Ga_Al-C_N in wurtzite aluminum nitride (charge 0, spin 1/2, about C1 symmetry, nucleus: Ga with 1 C at 1.93 Å and 3 N at 1.95 to 1.96 Å, part of the defect, 1.93 Å from the atom with the most spin) was studied in HSE06 (remark: the isotropic part lacks core polarization), where its A_iso(⁶⁹Ga) equals -101 MHz and its axial hyperfine coupling constant b of ⁶⁹Ga (with A∥ = a + 2b) equals 2.06 MHz.

an O vacancy with added NH near the interface of amorphous HfO2 on amorphous InGaZn4O7 (0.2 Å into the a-HfO2 from interface 1) was studied in HISS (remark: one site in one model; the passivant doesn't stay bonded at the defect; the defect moves or rebonds away from this site; a nearby site is lower; a lower state of another sort isn't counted; includes a wider rearrangement of the stack; the same calculation in HSE06 missed its lab check), where its E(+5/+4) − E_V, with E_V of amorphous InGaZn4O7 equals 1.36 eV.

Within r²SCAN+rVV10//rev-vdW-DF2, breakdown of SiF2(CH3)2 already adsorbed on platinum (111) into SiF2CH3* and CH3* (remark: not checked against measurements) is found to have an energy change of the surface reaction, each species adsorbed on its own of -1.12 eV.

A Si atom (bonded to 2 H and 2 N, and to O of the surface) of intact adsorbed SiH2(NEt2)2 on bare MgO (100) substrate (θ = 0.57 nm⁻²) was studied in r²SCAN on r²SCAN+rVV10 geometries, where its ground-state QTAIM charge of Si equals 2.96 e, its Bader charge on core-ionised Si, counting the hole's positive charge equals 2.53 e and its adsorbate Bader electron gain in the core-hole state (overstates charge transfer) equals 0.27.

Within r²SCAN, Cu_i-C_Si in low quartz (silica) (charge 0, C1 symmetry, local vibrational mode: the highest of 3, mainly a stretch of O-C) (remark: its lab check passed, but had no case like this) is found to have a harmonic isotope shift ν(¹³C) − ν(¹²C) for substitution of the defect C atom of -25.9 cm⁻¹ and a harmonic wavenumber shift Δν for ¹⁸O-for-¹⁶O substitution at one oxygen atom 1.28 Å from the defect's carbon of -34.5 cm⁻¹.

Within r²SCAN molecular dynamics, the recoil ejection of F from the surface of fluorinated rutile GeO2(110), with 5.6 terminal F and 5.6 bridging F per nm² (primary knock-on atom F in the topmost position, 1 F–Ge bond to the slab, directed along the normal toward vacuum, 1.07 nm² cell, 0 K) (remark: not checked against measurements) is found to have an outward kinetic energy of the emitted fluorine atom far from the surface, estimated for a recoil of 5.418 eV of 0.16 eV and an outward kinetic energy of the emitted fluorine atom far from the surface, estimated for a recoil of 7.229 eV of 2.09 eV.

atomic fluorine adsorbed on Al-terminated Ni2Al3(10-11) was studied in detailed balance with unit sticking on rev-vdW-DF2 (remark: this method missed its lab check on binding energies), where its common logarithm of the desorption rate coefficient k_des in s⁻¹ at 200 °C equals -48.7, its common logarithm of the desorption rate coefficient k_des in s⁻¹ at 300 °C equals -37.7 and its common logarithm of the desorption rate coefficient k_des in s⁻¹ at 400 °C equals -29.9.

Within transition-state theory on HSE06-D3(BJ)//r²SCAN+rVV10, the etch step (*N)3SiF + HCl(g) → (*N)2SiClF + *NH (HCl breaking the Si-N back bond) on β-Si3N4(10-10) with 4.5 NH2 and 4.5 NH per nm² (1.32 nm² cell) (remark: r2SCAN+rVV10 missed its lab check on barriers; a higher saddle may lie on the way) is found to have a log₁₀[r(1 Torr, 600 °C)/s⁻¹] for reaction from the gas phase (r per free site) of -3.4.

The reaction O-H* + SiH3(NiPr2) → O-SiH3* + HNiPr2 (first ligand exchange) on hydroxylated monoclinic ZrO2 (-111) with terminal OH, bridging OH and H2O densities of 2.3, 2.3 and 2.3 nm⁻² respectively (1.33 nm² slab cell) was studied in ωB97M-V//r²SCAN+rVV10 (remark: r2SCAN+rVV10 missed its lab check on barriers; other bonds change too; the path ends above the lowest product, and the step's own rise may be far lower), where its maximum uphill energy along the full pathway through desorption, from any state to any later one equals 0.99 eV.

Within RPBE + harmonic transition-state theory on rescaled r²SCAN geometries and vibrations, diffusion of interstitial F in WN (tungsten mononitride) (space group #221) (stable configuration: substitutional F on the N sublattice plus the ejected N atom) (remark: not checked against measurements; the lowest interstitial has a host atom off its site, which may take a high barrier to reach; in the undisturbed crystal it would dissolve less, bind to vacancies much more strongly and perhaps move faster; a lower path may have been missed; most of the impurity would be trapped at vacancies, so a measured diffusivity would be lower; reaching this path from the most stable site may cost more) is found to have a common logarithm of the diffusion constant in m² s⁻¹ at 100 °C of -64.1, a common logarithm of the diffusion constant in m² s⁻¹ at 400 °C of -38.5, a common logarithm of the diffusion constant in m² s⁻¹ at 800 °C of -26.6 and a log10 D_0 (D_0 in m²/s, T = 400 °C) of -6.6.

Within rev-vdW-DF2, HCHO* on C6H6-precovered Mo(110), 1.7 C6H6 nm⁻² (simulation cell of 1.75 nm² in the surface plane) (remark: this method missed its lab check on clean surfaces) is found to have an energy of adsorption (negative = exothermic) of -2.40 eV.

gaseous TiCl4(NMe3) (name: tetrachloro(trimethylamine)titanium) was studied in G0W0@ωB97X-D3(BJ)//ωB97X-D3(BJ) (remark: not checked against measurements), where its BE of occupied level 1 (levels counted from the highest, degeneracies grouped) equals 10.7 eV, its BE of occupied level 2 (levels counted from the highest, degeneracies grouped) equals 10.7 eV, its BE of occupied level 3 (levels counted from the highest, degeneracies grouped) equals 11.4 eV, its BE of occupied level 4 (levels counted from the highest, degeneracies grouped) equals 11.9 eV, its BE of occupied level 5 (levels counted from the highest, degeneracies grouped) equals 12.1 eV and its BE of occupied level 6 (levels counted from the highest, degeneracies grouped) equals 12.5 eV.

P_C-Be_Si in 4H-silicon carbide (4H polytype, charge state -1, Si site: 4 C neighbours at 1.89–1.90 Å, C site: 4 Si neighbours at 1.89 Å) was studied in r²SCAN (remark: such values missed their lab check), where its initial-state C 1s BE shift vs. the perfect crystal (avg. of 3 atoms, 2.3 Å from defect center) equals -1.28 eV.

Within HSE06, Mo_Ga in monoclinic gallium oxide (charge +1, spin 1, on the Ga site with 6 O at a mean 2.00 Å, about C1 symmetry, nucleus: Ga with 6 O at 1.92 to 2.08 Å, 3.09 Å from the atom with the most spin) (remark: the isotropic part lacks core polarization) is found to have a smallest-magnitude principal value of the ⁶⁹Ga hyperfine tensor of 72.6 MHz, a gallium-69 hyperfine parameter along the principal axis of second-strongest coupling of 72.9 MHz and a largest-magnitude principal value of the ⁶⁹Ga hyperfine tensor of 77.6 MHz.

gaseous BI2 (name: boron diiodide) was studied in binary-encounter-Bethe (BEB) theory on G0W0 levels//ωB97X-D3(BJ) (remark: this method missed its lab check), where its maximum total electron-impact ionization cross section equals 13.0 Å².

The etch step CCl4(g) → CCl3 (near the surface, with no covalent bond to it) + Cl (on 1 Ti), with the surface's Ti-O and Ti-O parted, where the CCl3 is held as a cation (CCl4 breaking its C-Cl bond) on bare anatase TiO2(001) (1.28 nm² cell) was studied in rev-vdW-DF2//r²SCAN+rVV10 (remark: not checked against measurements; the saddle may be that of another motion; the surface is metastable, as it has a lower form), where its reaction barrier with respect to the adsorbed reactant equals 0.85 eV, its transition-state energy relative to the separated reactants equals 0.37 eV, its activation energy of the reverse reaction equals 0.33 eV and its overall energy barrier (largest energy rise from any state to any later state) equals 0.85 eV.

BP (F-43m) at 3.12% Be occupancy of the B site (1.3×10²¹ Be atoms per cm³) (periodic dopants in charge state q = 0, undoped lattice parameters from r2SCAN) was studied in r²SCAN (remark: not checked against measurements), where its change in the Fermi level's distance below the VBM on including SOC (rigid bands of the undoped host holding as many holes) equals 0.014 eV.

The reaction YI* + 2 F* → Y vacancy + YF2I(g) at a top Y atom (originally bonded to 3 O and 3 F) on fluorinated (111)-oriented slab of bixbyite Y2O3 with 3.1 × 10¹⁴ fluorine atoms per cm² (lateral cell area of 1.94 nm²) was studied in ωB97M-V//r²SCAN+rVV10 (remark: not checked against measurements; a state may be metastable), where its etch product desorption energy equals 8.98 eV.

Within r²SCAN with a full core hole, an O atom (neighbours Ga at 1.80 Å (which has 4 O), Ga at 1.83 Å (4 O), In at 2.22 Å (4 O); 3.0 Å from the defect) at an O vacancy (charge 0; the missing O was bonded to 1 In and 3 Ga; nearest metals In at 1.8 Å, Ga at 1.9 Å, Ga at 2.3 Å, Ga at 2.3 Å and Ga at 3.2 Å) in amorphous In-Ga-O with In:Ga = 1:2 (remark: such values missed their lab check; a learned potential made the glass) is found to have a defect-induced shift of the same atom's O K-edge onset of -0.56 eV and a shift in the center of gravity of the O K-edge absorption relative to the same atom without the defect of 0.24 eV.

Within HSE06 at r²SCAN's lattice, C_O-C_Al in corundum (alumina) (charge 0, C1 symmetry, local vibrational mode: the 2nd highest of 3) (remark: its lab check passed, but had no case like this) is found to have a harmonic frequency of 1154 cm⁻¹.

Within RPBE ΔSCF on r²SCAN+rVV10 geometries, an In atom (in C2H6In; bonded to 2 C, and to N and Ti of the surface) of the adsorbed product of the step InMe3 → InMe2* + Me* on bare TiN(100) (coverage 0.86 per nm²) (remark: not checked against measurements; the product may have lower forms) is found to have a work-function-corrected In 3d5/2 core-level shift relative to In bonded to 3 C in gaseous InMe3 (adsorbate-free surface Φ added) of -4.10 eV.

Within RPBE on rescaled r²SCAN geometries, a free-standing 1.18 nm thick (001) film of W2N (ditungsten nitride) (space group #141) (18-atomic-layer slab, W-terminated on both sides, unrelaxed spacing of 0.14 Å to the subsurface N layer) (remark: not checked against measurements) is found to have an E − E_bulk per atom at 0 K of 0.236 eV per atom and an excess energy normalized by the nominal surface area at 0 K of 1.81 J/m².

The reaction GaBr3* → Ga vacancy + GaBr3(g) at a top Ga atom (originally bonded to 6 F) on GaF3(01-12) surface at a six-coordinate site (lateral cell area of 2.01 nm²) was studied in rev-vdW-DF2//r²SCAN+rVV10 (remark: not checked against measurements; a state may be metastable), where its etch product desorption energy equals 1.97 eV.

Within DD-r²SCAN, Mn on In's site in bixbyite In2O3 (space group Ia-3) (on the In site with 6 O neighbours at a mean 2.19 Å, net spin 3 μB at charge +1 and 4 μB at charge 0, in a metastable form at charge +1) (remark: such values missed their lab check) is found to have a relaxation energy in charge state +1, from the equilibrium geometry of charge state 0 of 1.17 eV, a HR factor, q = +1, starting at the q = 0 geometry of 26, an effective phonon energy ħΩ in charge state +1, along the +1/0 configuration coordinate of 42 meV, a relaxation energy in charge state 0, from the equilibrium geometry of charge state +1 of 1.48 eV, a HR factor, q = 0, starting at the q = +1 geometry of 37 and an effective phonon energy ħΩ in charge state 0, along the +1/0 configuration coordinate of 37 meV.